First-principles data

Within DFT (r2SCAN), Sc6Ni5Al (Cmmm) is found to have a nearest neighbours (Sc–Ni) of 2.65 Å and a nearest neighbours (Sc–Al) of 2.81 Å.
Within DFT (r2SCAN), Y6Si2AsS3 (C2/m) is found to have a nearest neighbours (Y–Si) of 2.80 Å, a nearest neighbours (Y–As) of 2.85 Å and a nearest neighbours (Y–S) of 2.86 Å.